Simulation summary

LDA predicts that orthorhombic AlGaSb2 [No. 31] has an electron effective mass m* of 0.15 m_0.
HSE06@PBE predicts that rhombohedral AlIn2YO6 [No. 146] (uniaxially strained by +1.6% along [0001], zero transverse strain) has a calculated lowest direct band-gap energy E_dir of 3.857 eV.
PBEsol predicts that a sheet of Al4TeSe2S (+4% uniaxial strain in its plane, at right angles to a shortest lattice vector) has an in-plane transverse strain of -0.803 %.
MACE-MPA-0 (machine-learned potential) gives Si2GeN4 [P21/m] an E_form of -0.81 eV per atom.
GFN1-xTB (tight binding) predicts that monoclinic Ga2Al2As3Bi [No. 6] (uniaxially strained by -1% along [100]) has a volume per atom of 26.3 Å^3/atom.
PBE gives tetragonal FeCaO2 [No. 123] (in the unit cell of CaCuO2) a DOS near EF (about ±0.2 eV) of 0.433 states/eV per atom, an average Fermi velocity of 3.653 10⁵ m/s, a spin polarisation near the Fermi level of -62.36 % and a highest spin moment of any atom of 2.849 μB.
PBE+D3(BJ) gives monoclinic TaGaSe4 [No. 10] a lattice constant a of 5.857 Å, a b of 3.531 Å, a c lattice constant of 6.506 Å, a mass per unit volume of 6.995 g/cm^3, a mean distance to the closest neighbouring atom of 2.558 Å and an interaxial angle β in the conventional cell of 91.67 degrees.
r2SCAN predicts that monoclinic MnCrLi4O6 [No. 15] has a net magnetic moment μ of 0.42 μB per atom.
PBEsol predicts that orthorhombic AlGa3N4 [No. 38] (uniaxially strained by +2% along [010], zero transverse strain) has a minimum optical phonon frequency ω_min at the Γ point (imaginary modes negative) of 138.3 1/cm, a mean clamped-ion dielectric constant of 5.636 and a long-wavelength index of refraction (isotropic average) of 2.374.
PBE predicts that rhombohedral indium gallium zinc oxide [No. 160] has a mass per unit volume of 6.140 g/cm^3, a mean distance to the closest neighbouring atom of 2.009 Å, a lattice constant a of 3.356 Å, a c lattice constant of 26.11 Å and a ⟨d⟩ from the Zn site to its 5 NNs of 2.122 Å. As measured, ZnInGaO4 (amorphous) has a density of 5.9 g/cm³ (film, X-ray reflectivity).
SCAN predicts that orthorhombic SnHfO4 [No. 65] has a calculated energy band gap of 2.74 eV.
LAK predicts that trigonal AlGaNP [No. 156] (remark: doubtful: it includes the strain energy of another functional's geometry) has an E_form of -0.58 eV per atom.
MACE-MPA-0 (machine-learned potential) predicts that InAuSb2 [P-4m2] has a volume per atom of 32.9 Å^3/atom.
PET-OMat-S (machine-learned potential) predicts that cubic AgPdAu2 [No. 216] has an E_form of -0.08 eV per atom.
vdW-DF-cx predicts that MgPbO2 [P4mm] (remark: doubtful: it relaxed to a cell whose proportions differ from the given one's by over 8%) has a C13 of 19.51 GPa, a C33 of 20.27 GPa, a C44 of 9.42 GPa and a Poisson's ratio (Voigt–Reuss–Hill average) of 0.297.
rigid-ion Morse (force field) predicts that orthorhombic ZrFe2SrO6 [No. 44] has a volume per atom of 11.5 Å^3/atom.